First-principles data

## NaLiZrSe3 in C2/m
GGA-PBEsol results
remark: without LO-TO splitting
highest optical phonon frequency at Γ: 279 cm⁻¹

## Mg2La2CuAgP4 in Cm
r²SCAN results
atomic volume: 21 A^3/atom

## Zn2SSe in P3m1, -0.5% biaxial strain in the (0001) plane
PET-OMAD-S (machine-learned potential) results
E_strain: 0.486 meV/atom
half-trace of the in-plane stress tensor (compression negative): -0.747 GPa

## SnSeTe in P-3m1
optB88-vdW results
calculated Eg: 0.0 eV